DFT results

With rev-vdW-DF2//r2SCAN+rVV10, we obtain for the reaction MoO2Cl2 → MoO2Cl* + Cl* at a full inhibitor layer of aniline (bound by aniline → C6H6N* + ½ H2; 3.3 per nm²), less one molecule per cell, on bare Ru(10-10) slab (simulation cell cross-section 0.92 nm²) (remark: not checked against measurements; its electronic state is in doubt; r2SCAN+rVV10's magnetism here may be an artefact) a ΔE, separated reactants → adsorbed products of -1.66 eV. With transition-state theory on HSE06-D3(BJ)//r2SCAN+rVV10, we obtain for the reaction MoOCl4 → MoOCl3* + Cl* on amorphous HfO2 with 6.7 OH per nm² (1.19 nm² cell, gas at 10 Pa) (remark: r2SCAN+rVV10 missed its lab check on sticking probabilities; a lower path may exist; a proton moves first, over the path's highest saddle; includes a rearrangement of the surface; one patch of a glass that a learned potential made; other bonds change too) a base-10 logarithm of the per-site net rate in s⁻¹ at 150 °C, assuming no competing reactions of 3.6, a base-10 logarithm of the per-site net rate in s⁻¹ at 250 °C, assuming no competing reactions of 3.0, a base-10 logarithm of the per-site net rate in s⁻¹ at 350 °C, assuming no competing reactions of 2.5 and a base-10 logarithm of the per-site net rate in s⁻¹ at 450 °C, assuming no competing reactions of 2.1. Calculations on the reaction Hf(MeCp)2Me2 → Hf(MeCp)Me2* + MeCp* (Hf(MeCp)2Me2 = dimethylbis(methylcyclopentadienyl)hafnium) at a full inhibitor layer of butanethiol (bound by BuSH → C4H9S* + ½ H2; 6.1 per nm²), less one molecule per cell, on bare W(110) slab (simulation cell cross-section 1.48 nm²) with rev-vdW-DF2//r2SCAN+rVV10 (remark: not checked against measurements; from a constrained structure, not a true saddle; the inhibitors move aside, over an unknown barrier; the reference layer relaxed to a lower form) yield a ΔE_TS (vs. separated reactants) of 6.23 eV and an activation barrier from the adsorbed state of 6.81 eV. With rev-vdW-DF2//r2SCAN+rVV10, we obtain for tricarbonyl(trimethylenemethane)ruthenium adsorbed on a full inhibitor layer of CF3C2H4SH (bound by CF3C2H4SH → C3H4SF3* + ½ H2; 5.6 per nm²), less one molecule per cell, on clean TiN(100) surface (simulation cell cross-section 1.78 nm²) (remark: not checked against measurements; its electronic state is in doubt) a molecular adsorption energy (negative if bound) of -0.47 eV.